Calculated properties

Pu2LaTl3Se6 [C2/m, no. 12]; r2SCAN+rVV10 shifted to the HSE06 gap; calculated absorption threshold measured from the band-gap energy: 0.13 eV; threshold energy for direct absorption of 10 per micrometer: 3.26 eV; α at 589 nm (direct transitions only): 0.031 per μm; ideal solar cell efficiency η (thickness L = 0.5 μm, direct absorption): 15.4 %
SnPdSr2O6 [P21/c, no. 14]; r2SCAN shifted to the HSE06 gap; calculated absorption threshold measured from the band-gap energy: 0.37 eV; threshold energy for direct absorption of 10 per micrometer: 2.68 eV; α at 589 nm (direct transitions only): 0.20 per μm; ideal solar cell efficiency η (thickness L = 0.5 μm, direct absorption): 14.6 %
AuRbI2Br [C2/m, no. 12]; r2SCAN+rVV10 shifted to the HSE06 gap; calculated absorption threshold measured from the band-gap energy: 0.06 eV; threshold energy for direct absorption of 10 per micrometer: 1.05 eV; α at 589 nm (direct transitions only): 32 per μm; ideal solar cell efficiency η (thickness L = 0.5 μm, direct absorption): 21.7 %
Cr3Co2KS8 [C2/m, no. 12]; r2SCAN shifted to the HSE06 gap; calculated absorption threshold measured from the band-gap energy: 0.31 eV; threshold energy for direct absorption of 10 per micrometer: 2.04 eV; α at 589 nm (direct transitions only): 17 per μm; ideal solar cell efficiency η (thickness L = 0.5 μm, direct absorption): 18.6 %
WRb2F7 [C2/c, no. 15]; r2SCAN+U shifted to the HSE06 gap; calculated absorption threshold measured from the band-gap energy: 3.16 eV; threshold energy for direct absorption of 10 per micrometer: 6.34 eV; α at 589 nm (direct transitions only): 0.00 per μm; ideal solar cell efficiency η (thickness L = 0.5 μm, direct absorption): 0.9 %
PdLa2N2 [I4/mmm, no. 139]; r2SCAN shifted to the HSE06 gap; calculated absorption threshold measured from the band-gap energy: 0.00 eV; threshold energy for direct absorption of 10 per micrometer: 1.22 eV; α at 589 nm (direct transitions only): 28 per μm; ideal solar cell efficiency η (thickness L = 0.5 μm, direct absorption): 21.4 %
MoAlSr2O6 [I4/mmm, no. 139]; r2SCAN+U shifted to the HSE06 gap; calculated absorption threshold measured from the band-gap energy: 1.83 eV; threshold energy for direct absorption of 10 per micrometer: 3.20 eV; α at 589 nm (direct transitions only): 0.26 per μm; ideal solar cell efficiency η (thickness L = 0.5 μm, direct absorption): 4.4 %
WNaBr6 [C2/c, no. 15]; r2SCAN+U+rVV10 shifted to the HSE06 gap; calculated absorption threshold measured from the band-gap energy: 0.32 eV; threshold energy for direct absorption of 10 per micrometer: 1.72 eV; α at 589 nm (direct transitions only): 24 per μm; ideal solar cell efficiency η (thickness L = 0.5 μm, direct absorption): 24.9 %
USc3S6 [P21/m, no. 11]; r2SCAN shifted to the HSE06 gap; calculated absorption threshold measured from the band-gap energy: 0.01 eV; threshold energy for direct absorption of 10 per micrometer: 0.52 eV; α at 589 nm (direct transitions only): 6.3 per μm; ideal solar cell efficiency η (thickness L = 0.5 μm, direct absorption): 12.7 %
Mg3Yb4H14 [P-62m, no. 189]; r2SCAN shifted to the HSE06 gap + spin-orbit coupling; calculated absorption threshold measured from the band-gap energy: 0.02 eV; threshold energy for direct absorption of 10 per micrometer: 2.07 eV; α at 589 nm (direct transitions only): 13 per μm; ideal solar cell efficiency η (thickness L = 0.5 μm, direct absorption): 21.5 %
WLiRbBr6 [C2/c, no. 15]; r2SCAN+U+rVV10 shifted to the HSE06 gap; calculated absorption threshold measured from the band-gap energy: 0.18 eV; threshold energy for direct absorption of 10 per micrometer: 2.79 eV; α at 589 nm (direct transitions only): 5.5 per μm; ideal solar cell efficiency η (thickness L = 0.5 μm, direct absorption): 21.0 %
La2NiGaSe5 [Cmc21]; r2SCAN shifted to the HSE06 gap; calculated absorption threshold measured from the band-gap energy: 0.07 eV; threshold energy for direct absorption of 10 per micrometer: 1.87 eV; α at 589 nm (direct transitions only): 12 per μm; ideal solar cell efficiency η (thickness L = 0.5 μm, direct absorption): 26.5 %